| formula | space group | theory | result |
|---|---|---|---|
| BN: monolayer hexagonal BN with 2 B and 2 O added, and 1 N removed, structure 5ade3f | - | PBEsol | total energy change from the initial state -0.38 eV |
| TlMoO₂(PO₄) | Fddd, no. 70 | G0W0 with spin-orbit coupling | calculated VBM–CBM gap 5.05 eV |